{"compound": "freestanding (011)-oriented Hf0.5Zr0.5O2 thin film 8 cation layers thick, cut from the ferroelectric orthorhombic Pca2_1 phase", "system": "polar axis c, Hf and Zr in alternate planes, 1×2 cell, with 1 × (OH⁻ added on the positive face and H⁺ added on the negative face) per 75 Å² cell", "method": "r2SCAN+rVV10", "remark": "not checked against measurements; includes the effect of the field from its faces' net charge", "excess stress per face along the cell's 5.25 Å edge (positive if tensile) [N/m]": -0.42, "excess stress per face perpendicular to the cell's 5.25 Å edge (positive if tensile) [N/m]": 3.64, "magnitude of the shear excess stress per face along the cell's 5.25 Å edge [N/m]": 0.26}